Q: What does BEEF-vdW on rescaled rev-vdW-DF2 geometries give for subsurface Cl_i at the Si/Ti-terminated C54-TiSi2(131) surface (cell axes ordered a < b < c, 1.4 Cl/nm², most stable subsurface site (2.15–4.3 Å)) (remark: the same calculation in rev-vdW-DF2 missed its lab check on pure metals; a host atom moved far off its site; metastable, as a structure with a displaced host atom lies over 1 eV lower)?
A: The absorption energy (Cl taken from gaseous HCl minus ½ H2, negative if exothermic) is 4.92 eV and the energy relative to Cl on the surface is 6.85 eV.

Task: estimate the BEEF-vdW on rescaled rev-vdW-DF2 geometries result for subsurface interstitial O under the Sc-terminated ScSi(010) surface (axes c < a < b, 1.7 O atoms/nm², most stable site 2.15 to 4.3 Å deep) (remark: the same calculation in rev-vdW-DF2 missed its lab check on pure metals; run without spin, though it may be magnetic).
Answer: absorption energy (O taken from gaseous H2O minus H2, negative if exothermic) -1.09 eV and energy relative to O on the surface 0.32 eV

Q: What does BEEF-vdW on rescaled rev-vdW-DF2 geometries give for subsurface interstitial H under the Si-terminated hexagonal MoSi2(10-11) surface (1.4 H atoms/nm², most stable site up to 2.15 Å deep) (remark: the same calculation in rev-vdW-DF2 missed its lab check on pure metals)?
A: The absorption energy (H taken from gaseous ½ H2, negative if exothermic) is 0.80 eV and the energy relative to H on the surface is 1.14 eV.

Q: What does r2SCAN+rVV10 on rescaled rev-vdW-DF2 geometries give for subsurface interstitial O under the Si/Ti-terminated Ti5Si3(0001) surface (2.1 O atoms/nm², most stable site 2.15 to 4.3 Å deep) (remark: the same calculation in rev-vdW-DF2 missed its lab check on pure metals; the slab may have a lower magnetic state)?
A: The absorption energy (O taken from gaseous H2O minus H2, negative if exothermic) is -3.67 eV and the energy relative to O on the surface is -0.38 eV.

Q: What does RPBE on rescaled rev-vdW-DF2 geometries give for subsurface Cl_i in Ru(10-11) (1.5 Cl atoms/nm², lowest-energy site 2.15–4.3 Å below the surface) (remark: the same calculation in rev-vdW-DF2 missed its lab check on pure metals; metastable, as a structure with a displaced host atom lies over 1 eV lower)?
A: The absorption energy (Cl taken from gaseous HCl minus ½ H2, negative if exothermic) is 7.39 eV and the energy relative to Cl on the surface is 8.72 eV.

Q: What does r2SCAN+rVV10 on rescaled rev-vdW-DF2 geometries give for subsurface N_i in Nb(110) (1.6 N atoms/nm², lowest-energy site 2.15–4.3 Å below the surface) (remark: the same calculation in rev-vdW-DF2 missed its lab check on pure metals)?
A: The absorption energy (N taken from gaseous NH3 minus 3/2 H2, negative if exothermic) is -1.96 eV and the energy relative to N on the surface is 0.04 eV.

Task: estimate the rev-vdW-DF2 result for subsurface Cl_i in Cu(100) (1.7 Cl atoms/nm², lowest-energy site 2.15–4.3 Å below the surface) (remark: this method missed its lab check on pure metals; metastable, as a structure with a displaced host atom lies over 1 eV lower).
Answer: absorption energy (Cl taken from gaseous HCl minus ½ H2, negative if exothermic) 4.34 eV and energy relative to Cl on the surface 5.63 eV

Task: estimate the BEEF-vdW on rescaled rev-vdW-DF2 geometries result for subsurface interstitial S under the Rh(110) surface (1.6 S atoms/nm², most stable site up to 2.15 Å deep) (remark: the same calculation in rev-vdW-DF2 missed its lab check on pure metals; a host atom moved far off its site).
Answer: absorption energy (S taken from gaseous H2S minus H2, negative if exothermic) 0.94 eV and energy relative to S on the surface 3.04 eV

Q: What does rev-vdW-DF2 give for subsurface O interstitial at the Si-terminated ZrSi2(021) surface (lattice axes ordered c < a < b, 1.6 O/nm², most favourable site in the top 2.58 Å) (remark: this method missed its lab check on pure metals)?
A: The absorption energy (O taken from gaseous H2O minus H2, negative if exothermic) is 0.30 eV and the energy relative to O on the surface is 1.84 eV.

Q: What does RPBE on rescaled rev-vdW-DF2 geometries give for C occupying an interstitial site under the Al-terminated (110) surface of gamma-TiAl (indices of the four-atom cell, 1.5 C atoms/nm², most stable site 2.15 to 5 Å deep) (remark: the same calculation in rev-vdW-DF2 missed its lab check on pure metals)?
A: The absorption energy (C taken from gaseous CH4 minus 2 H2, negative if exothermic) is 0.94 eV and the energy relative to C on the surface is -0.63 eV.

Q: What does r2SCAN+rVV10 on rescaled rev-vdW-DF2 geometries give for subsurface interstitial B under the W(100) surface (1.2 B atoms/nm², most stable site up to 2.15 Å deep) (remark: the same calculation in rev-vdW-DF2 missed its lab check on pure metals; a host atom moved far off its site)?
A: The absorption energy (B taken from gaseous BH3 minus 3/2 H2, negative if exothermic) is -0.71 eV and the energy relative to B on the surface is 1.74 eV.

Task: estimate the r2SCAN+rVV10 on rescaled rev-vdW-DF2 geometries result for Co/Si-terminated CoSi2(110) with B in a subsurface interstitial position (most stable subsurface site within 2.15 Å of the surface, 1.2 B per nm²) (remark: the same calculation in rev-vdW-DF2 missed its lab check on pure metals; a host atom moved far off its site).
Answer: absorption energy (B taken from gaseous BH3 minus 3/2 H2, negative if exothermic) -0.11 eV and energy relative to B on the surface 0.20 eV

Task: estimate the RPBE on rescaled rev-vdW-DF2 geometries result for Co/Si-terminated CoSi(100) with F in a subsurface interstitial position (most stable subsurface site within 2.15 Å of the surface, 1.3 F per nm²) (remark: the same calculation in rev-vdW-DF2 missed its lab check on pure metals; the clean slab may be magnetic).
Answer: absorption energy (F taken from gaseous HF minus ½ H2, negative if exothermic) 4.29 eV

Q: What does BEEF-vdW on rescaled rev-vdW-DF2 geometries give for subsurface interstitial C under the Mo(100) surface (1.3 C atoms/nm², most stable site 2.15 to 4.3 Å deep) (remark: the same calculation in rev-vdW-DF2 missed its lab check on pure metals)?
A: The absorption energy (C taken from gaseous CH4 minus 2 H2, negative if exothermic) is 2.21 eV and the energy relative to C on the surface is 2.31 eV.

Task: estimate the RPBE on rescaled rev-vdW-DF2 geometries result for Al/Ru-terminated RuAl(110) with N in a subsurface interstitial position (most stable subsurface site within 2.15 Å of the surface, 1.3 N per nm²) (remark: the same calculation in rev-vdW-DF2 missed its lab check on pure metals).
Answer: absorption energy (N taken from gaseous NH3 minus 3/2 H2, negative if exothermic) 1.76 eV and energy relative to N on the surface 1.49 eV